Simulation summary

compound & symmetry & functional & calculated band gap [eV] \\
\hline
KAl(CO3)2 & R-3c & r2SCAN meta-GGA & 5.49 \\
Na4P2S7 & Fmm2 & HSE06 hybrid DFT & 3.45 \\
BiSe$_{3}$Y & No. 160 & HSE06 hybrid DFT & 1.57 \\
B$_{2}$O$_{2}$S & No. 80 & DFT (PBE) & 4.41 \\